Computed values

1. Cs2MnS2 (space group Ibam): PBEsol+U largest atomic spin magnetic moment 4.246 μ_B
2. ordered LiTa0.5Nb0.5O3 (space group R3), Mo_Nb defect, 1 in 4: GGA-PBE (remark: doubtful) largest atomic spin magnetic moment 0.723 μ_B